Crystal & Theory & Remark & Formation energy with CH4(g) and H2(g) as reference states [eV] \\
\hline
CHCHCHC(CH)CHC(ads) on Ru(0001) & optB88-vdW//rev-vdW-DF2 & the same calculation in rev-vdW-DF2 missed its lab check & 6.21 \\